Simulation summary

Within r²SCAN, the (100) facet of TiCo$_8$ in I4/mmm, No. 139 (11.2 Å thin film) (remark: doubtful) is found to have a surface energy of 2.8 J m⁻².
Within HSE, the (11$\bar{2}$0) facet of IrRhCoNi in R3m, No. 160 (5.3 Å thin film) (remark: doubtful) is found to have an electron work function of 4.5 eV.
Within r2SCAN+rVV10, the point defect $\mathrm{V_{Nb}}^{0}$ (4-fold site) in ZnTiNb$_2$O$_8$ in P2, No. 3 (24-atom cell, μ$_i$ = μ$_i$(pure element)) is found to have an energy of formation of 17.0 eV.
Within r2SCAN+rVV10, Rb$_2$ScAlF$_4$Cl$_4$ in I4/mmm, No. 139 (remark: doubtful: it includes the strain energy of another functional's geometry) is found to have a formation energy from the elements of -3.1 eV/atom.
Cu2InFeSe4 in I-42m was studied in HSE, where its magnetic moment per atom equals 0.6 μB per atom.
Within r²SCAN, InCu$_7$O$_4$ in C2/m, No. 12 is found to have a lattice constant a of 6.384 Å, a unit-cell edge length c of 9.055 Å and an angle β between the conventional lattice vectors a and c of 99.99 degrees.
The (100) surface of HfNb2N in P4/nmm (9.7 Å film) was studied in LDA, where its electron work function equals 3.8 eV.
Within MS-B86bl, the point defect $\mathrm{N_{i}}^{0}$ in Y$_3$SeS$_2$ in P$\bar{3}$m1, No. 164 (24-atom cell, μ$_i$ = μ$_i$(pure element)) (remark: doubtful: it includes the strain energy of another functional's geometry) is found to have an energy of formation of -0.5 eV.